formula & space group & case & theory & calculated Eg^dir [eV] & measured \\
\hline
InGaAl2N4 & C2/m & - & HSE06 & 3.569 & - \\
marshite (cuprous iodide) & - & P = 1 GPa & HSE06 & 2.781 & CuI (F-43m) at ambient pressure: band gap = 3.1 eV (approximate value) \\
KNaLiAs & R3m & at the lattice parameters of KNaLiP & r2SCAN & 0.345 & - \\
Mg2CdZnO4 & R-3m & - & LDA & 1.791 & - \\
Li3PS4 (lithium orthothiophosphate) & I-42m & - & HSE06 & 4.044 & - \\
Na3TeF & Pm-3m & P = 2 GPa & HSE06 & 3.777 & - \\
Cu2SnCl6 & R3 & +1.5% biaxial strain parallel to (0001) & RS-DDH & 2.606 & - \\
KLuSe2 & P-3m1 & +1% biaxial strain parallel to (10-10) & RS-DDH & 3.763 & - \\